crystal & space group & case & theory & result \\
\hline
VPd$_{2}$Ag & P4/mmm & - & r2SCAN & lowest ω$_{opt}$(Γ) (< 0 if imaginary) 92.10 1/cm \\
ordered Cd$_{0.2}$Hg$_{0.4}$Zn$_{0.4}$Se & I$\bar{4}$m2 & under biaxial strain of +2% in the (001) plane & vdW-DF2 & calculated electronic band gap 0.0 eV \\